compound	symmetry	system	theory	remark	result
P63/mmc Ti2AlC(0001) on F-43m BN(111)B, fit 3	-	-	r2SCAN+rVV10 with HSE06 band edges	this method failed a lab check: a barrier's change between two metals on one substrate	n-type barrier height 2.08 eV; p-type barrier height 3.72 eV
tetragonal intermetallic V2W2Os	I4/mmm, No. 139	-	DFT-PBEsol	-	theoretical E_gap 0.0 eV
nickel germanide deposited on InGaAs2(110)	-	-	DFT-r2SCAN	-	interfacial energy σ 0.994 J m⁻²
C49-TiSi2 on CdS(000-1)	-	-	r2SCAN with HSE06 band edges	this method failed a lab check: a barrier's change between two contacts on one III–V crystal; this method failed a lab check: a barrier's change between two nitrides or other such compounds on Si or Ge	n-type barrier height 0.462 eV; p-type barrier height 1.70 eV
platinum(001) on a lanthanum aluminate (10−10) substrate	-	-	r2SCAN+rVV10 with HSE06 band edges	-	n-type barrier height 2.92 eV
AlGaN (62.5% Al)/aluminum nitride, coherently strained to (10−10)-oriented Al0.875Ga0.125N	-	-	HSE06 + spin-orbit coupling	this method failed a lab check: barrier for holes	ΔE_v (Al0.625Ga0.375N relative to AlN) 0.373 eV
Al5MoO9	P-3	-	DFT-r2SCAN	the crystal is unstable	energy released upon reaction with solid Ni 0.45 eV per Ni atom
cubic potassium bromide (100)/tetragonal InGaSb2(100) [zincblende (110)] interface	-	-	r2SCAN+rVV10 with HSE06 band edges	-	ΔE_v (KBr relative to InGaSb2) -3.00 eV; ΔE_c (KBr relative to InGaSb2) 2.40 eV
orthorhombic CaAg(010) on a hexagonal aluminum nitride (10-10) substrate	-	-	r2SCAN+rVV10	this method failed a lab check: work of separation	ideal work of separation (W_sep) 1.66 J m⁻²
orthorhombic intermetallic NbW9	Cmmm, No. 65	(010)-oriented surface	DFT-r2SCAN	-	specific surface energy 3.5 J m⁻²
hexagonal TiTa2GeCN	P6_3mc, No. 186	-	DFT-r2SCAN	-	K_0 231 GPa
P-3m1 MgO2H2(0001) on F-43m CdTe(110)	-	-	r2SCAN+rVV10 with HSE06 band edges	-	ΔE_v (MgO2H2 relative to CdTe) -0.204 eV; ΔE_c (MgO2H2 relative to CdTe) 5.05 eV